We ran transition-state theory on r2SCAN+rVV10 (no better than guessing on published processes) on the initial uptake of B2H6 with no inhibitor on bare Si(100), with buckled dimers (p(2×2)) versus methylated amorphous SiO2 (a model of SiOCH), with 2.8 Si-CH3 and 1.4 OH per nm² (precursor pressure of 10 Pa) (remark: this method missed its lab check on sticking probabilities; first steps on ideal surfaces, not a film's selectivity; one patch of a glass that a learned potential made; the limits are for a further step that takes 1 s or no time; the slab may have a lower form; this approach missed its lab check on selectivity; uptake on bare Si may be too low) and found that its lower limit on log10 of the uptake rate on the bare Si surface normalized to that on SiOCH at 500 °C is 4.5, its lower limit on log10 of the uptake rate on the bare Si surface normalized to that on SiOCH at 600 °C is 2.5, its log₁₀ of the bare Si to SiOCH uptake-rate ratio at 500 °C (upper limit) is 6.6 and its log₁₀ of the bare Si to SiOCH uptake-rate ratio at 600 °C (upper limit) is 5.8.